First-principles data

crystal & symmetry & case & method & remark & result \\
\hline
In2O3 in the amorphous phase & - & O atom (bonded to 4 In; 2.78 Å from the defect) at interstitial H (charge -1; as H on metal; nearest metals In at 1.9 Å, In at 1.9 Å, In at 2.6 Å, In at 2.6 Å and In at 3.8 Å) & HSE06 on r²SCAN geometries & such values missed their lab check; a learned potential made the glass; usually not the lowest form at this charge & ¹⁷O C_Q -2.71 MHz \\
gas-phase reaction CrO → Cr + O & - & - & a collision-limit estimate on PBE0-D3(BJ) & not checked against measurements & upper bound on log10(k∞/s⁻¹) at 200 °C -29.1; upper bound on log10(k∞/s⁻¹) at 300 °C -21.4; upper bound on log10(k∞/s⁻¹) at 400 °C -16.0 \\
cyclo-C(CF3)CHC(CF3)OSiO adsorbed on Ir(211) & - & - & RPBE//rev-vdW-DF2 & the same calculation in rev-vdW-DF2 missed its lab check & formation energy with gas-phase HF, CH4, H2O, SiH4 and H2 molecules as reference 8.60 eV \\
lone indium atom on a free-standing one-layer 1T-PtSe2 membrane with one missing Se atom in the top face & - & deposited from above, final relaxed position, 47 atoms in the periodic sheet & HSE06+rVV10 on r²SCAN+rVV10 geometries & - & highest occupied eigenvalue aligned to the electrostatic vacuum potential on the atom's side -5.55 eV; E_LUMO − E_vac (atom side) -4.64 eV \\
methylated amorphous SiO2 (a model of SiOCH), with 2.8 Si-CH3 and 1.4 OH per nm² & - & reaction O-H* + Ru(cymene)(chd) → O-Ru(chd)(cymene·H)* (Ru(cymene)(chd) = (1,3-cyclohexadiene)(p-cymene)ruthenium) at a full inhibitor layer of (dimethylamino)trimethylsilane (bound by SiMe3(NMe2) + H* → SiC3H9* + C2H7N; 0.7 per nm²), 1.45 nm² cell & ωB97M-V//r²SCAN+rVV10 & not checked against measurements; one patch of a glass that a learned potential made; the slab may have a lower form & final-state energy with products adsorbed, relative to reactants at infinite separation 0.51 eV \\
bare Co(0001) & - & reaction Ru(EtCp)2 → Ru(EtCp)* + EtCp* (Ru(EtCp)2 = bis(ethylcyclopentadienyl)ruthenium) at a full inhibitor layer of acetic acid (bound by AcOH → C2H3O2* + ½ H2; 6.8 per nm²), 1.47 nm² cell, gas at 10 Pa & transition-state theory on rev-vdW-DF2//r²SCAN+rVV10 & not checked against measurements; a structure isn't fully relaxed; a surface atom is drawn up, over an unknown barrier; from a constrained structure, not a true saddle; the final products' energy is unknown; with estimated vibrations & log10 of the site-normalised net rate (s⁻¹) at 150 °C, parallel reactions not considered -60.0; log10 of the site-normalised net rate (s⁻¹) at 250 °C, parallel reactions not considered -48.8; log10 of the site-normalised net rate (s⁻¹) at 350 °C, parallel reactions not considered -41.1 \\
O-covered TiN(111) (1 ML O in the sites the next N layer would occupy), 1/3 of the O carrying H & - & tetrakis(dimethylamido)hafnium adsorbed, surface cell area 0.93 nm² & transition-state theory on optB88-vdW//r²SCAN+rVV10 & not checked against measurements; a lower, reacted state exists & activation energy of non-dissociative desorption at 250 °C (Arrhenius) 0.68 eV; log10(k_des/s⁻¹) for molecular desorption at 150 °C 10.1; log10(k_des/s⁻¹) for molecular desorption at 250 °C 11.7; log10(k_des/s⁻¹) for molecular desorption at 350 °C 12.7 \\
InGaZnO4 in the amorphous phase & - & Zn atom (bonded to 3 O and 1 H; to 4 O without the defect; 1.88 Å from the defect) at an O vacancy holding one H (charge +1; as H on metal; the missing O was bonded to 1 In, 2 Ga and 1 Zn; nearest metals Ga at 1.9 Å, Zn at 2.1 Å, In at 2.3 Å, Ga at 2.5 Å and Ga at 2.9 Å) & r2SCAN & such values missed their lab check; a learned potential made the glass & ⁶⁷Zn quadrupolar coupling constant C_Q 30.6 MHz; asymmetry parameter of the nuclear quadrupole interaction 0.36 \\
Si(111), with one H on each top Si atom & - & C atom (in C5H3F6O2; bonded to 3 F and C; one of 2 alike) of reacted hexafluoroacetylacetone (enol) (turned into C5H3F6O2 (with H from the slab, on Si)), coverage 0.87 per nm² & r²SCAN+rVV10 & other products may be lower & length of the shortest carbon–fluorine bond 1.34 Å; maximum bond distance r_max(C–F) 1.35 Å; interatomic distance between bonded C atoms 1.51 Å; vertical offset Δz from the highest non-H atom of the pre-adsorption surface 4.4 Å \\
[Ru(C5H7O2)(H2O)4]⁺ in aqueous solution & - & octahedral, singlet, ligand bound by 2 carbonyl O; ligand, in any protonation state: acetylacetonate & ωB97M-V/SMD//B3LYP-D4 with no outer waters & a structure keeps a stray imaginary mode & q_IAO(Ru) 0.90 e; intrinsic atomic orbital charge on the acetylacetonate ligand -0.53 e; average intrinsic atomic orbital (IAO) charge per coordinated water molecule 0.16 e; maximum hydrogen IAO charge 0.433 e \\
Al & Fm-3m & A step (close-packed, with a square microfacet) on the (111) surface, unreconstructed, one layer high & LDA on rescaled PBEsol geometries & the same calculation in r2SCAN+rVV10 missed its lab check; not converged with the slab's thickness or the k-mesh & isolated-ledge energy per unit length extrapolated from vicinal surfaces with 6.6–13.9 Å wide terraces 87.1 meV/Å \\
Ge-Si bond breaking by OH⁻(aq) in SiGe modeled as a GeHF2-SiH3 cluster & - & with 3 extra explicit water molecules and 1 M etchant, via an associative route & ωB97M-V/C-PCM//B3LYP-D4 & this method missed its lab check & ΔG_RC relative to isolated reactants (T = 25 °C) 32.4 kJ mol⁻¹; G_rel of the 1st intermediate (adduct, T = 25 °C, referenced to separated reactants) -49.2 kJ mol⁻¹; Gibbs free energy change at 25 °C from the separated reactants to the second intermediate, with the bond broken and a new group bonded to the central atom 76.2 kJ mol⁻¹; G(product complex) − G(separated reactants) at 25 °C -92.1 kJ mol⁻¹ \\